r²SCAN+rVV10 predicts that a tetragonal MoO2(101)/cubic Ca(110) junction has a work of separation of 3.42 J/m² and a shortest distance across of 2.12 Å.
r²SCAN+rVV10 predicts that a 413 MAX phase AlTi4N3(0001)/orthorhombic perovskite GdGaO3(110) junction (remark: this method failed a lab check: work of separation) has a work of separation of 3.50 J/m².
r²SCAN+rVV10 gives a hexagonal MoSe2(0001)/tetragonal ZnCN2(110) junction a work of separation of 0.302 J/m², a shortest distance across of 3.12 Å and an interface dipole of -0.0532 eV.
r²SCAN+rVV10 gives a tetragonal Sn(110)/hexagonal MoS2(0001) junction (remark: this method failed a lab check: work of separation) a work of separation of 0.383 J/m².
r²SCAN+rVV10 predicts that an orthorhombic AlGaN2(010) [wurtzite (10-10)]/orthorhombic GeS(100) junction has a work of separation of 1.22 J/m², a shortest distance across of 1.96 Å and an interface dipole of 0.0822 eV.
r²SCAN+rVV10 gives P63/mmc MnBi(10-11) on P4/mmm MnPt(110) a work of separation of 2.24 J/m², a shortest distance across of 2.52 Å and a contact potential of -1.06 eV.
r²SCAN+rVV10 gives Cmcm YGe3(001) on Fm-3m ScSb(100) a work of separation of 1.11 J/m², a shortest distance across of 2.77 Å and a contact potential of -0.224 eV.
r²SCAN+rVV10 gives a face-centered cubic Rh(110)/orthorhombic BeSiN2(010) junction (remark: this method failed a lab check: work of separation) a work of separation of 2.47 J/m².
r²SCAN+rVV10 predicts that a cubic PtSn2(111)/hexagonal close-packed Lu(0001) junction has a work of separation of 2.47 J/m², a shortest distance across of 2.84 Å and a contact potential of 0.712 eV.
r²SCAN+rVV10 gives a stannite-type Cu2CdGeTe4(001)/rock-salt NiO(100) junction a work of separation of 0.799 J/m², a shortest distance across of 2.03 Å and an interface dipole of 0.410 eV.
r²SCAN+rVV10 gives a ζ-Fe2N-type W2C(101)/orthorhombic Pb3O4(110) junction (remark: this method failed a lab check: work of separation) a work of separation of 3.58 J/m².
r²SCAN+rVV10 gives a tetragonal Sn(100)/tetragonal ZrH2(112) junction, lattice match 4 a work of separation of 1.78 J/m², a shortest distance across of 2.57 Å and a contact potential of 0.924 eV.
r²SCAN+rVV10 gives a tetragonal LaOF(100)/monoclinic Cu2GeSe3(010) junction a work of separation of 1.25 J/m², a shortest distance across of 1.82 Å and an interface dipole of -3.00 eV.
r²SCAN+rVV10 predicts that a trigonal Sb2Te(0001)/B32 LiGa(111) junction has a work of separation of 0.643 J/m², a shortest distance across of 2.86 Å and a contact potential of 1.35 eV.
r²SCAN+rVV10 predicts that a trigonal HfS2(0001)/orthorhombic FeSe2(010) junction has a work of separation of 0.269 J/m², a shortest distance across of 3.25 Å and an interface dipole of 0.235 eV.
r²SCAN+rVV10 gives P2/c ZnWO4(110) on Pm-3m BaSnO3(110), fit 2 a work of separation of 1.49 J/m², a shortest distance across of 1.84 Å and an interface dipole of 1.72 eV.